Simulation summary

According to TM, MnNiSTe (#160) has a density of states within about 0.2 eV of the Fermi level of 0.526 states/eV per atom, a mean Fermi velocity of 3.768 10⁵ m/s, a spin polarisation near the Fermi level of 36.75 % and a largest spin moment on one atom of 3.850 μB.
At the r2SCAN level, the (10-10) surface of Ti3Nb3Ge2Si (P-62m) (5.9 Å film) shows a mean distance to the nearest neighbour of 2.573 Å, a distance between the film's outermost nuclei of 4.318 Å and a shortest distance between two atoms of 2.494 Å.